DFT results

When the band of the O-H stretch of weakly hydrogen-bonded OH bonded to Si (one mode per cell) at the reacting site before the step O-H* + O-HfI3* → (O)2HfI2* + HI (earlier: HfI4 binds at O-H and loses I as HI) on amorphous SiO2 with 4.1 OH per nm² (1.5 nm² cell) is calculated with r²SCAN+rVV10 (remark: not checked against measurements; one small patch, and a learned potential made the glass), the out-of-plane IR intensity per cell is 140 km/mol.